{"formula": "ordered Cs0.5K0.5PtO2(0 1 0)", "sg": "Amm2", "case": "5.1 Å thick film", "xc": "GGA-PBEsol", "remark": "doubtful", "work function Φ [eV]": 3.02}
{"formula": "Ca6Mg5Al(1 0 0)", "sg": "Immm", "case": "8.2 Å thick film", "xc": "GGA-PBEsol", "work function Φ [eV]": 3.19}
{"formula": "Co2CuAl3(1 1 0)", "sg": "P4/mmm", "case": "8.0 Å thick film", "xc": "SOGGA", "work function Φ [eV]": 4.80}
{"formula": "Mo3IrPt2(1 0 0)", "sg": "P2/m", "case": "9.7 Å thick film", "xc": "r²SCAN", "work function Φ [eV]": 5.08}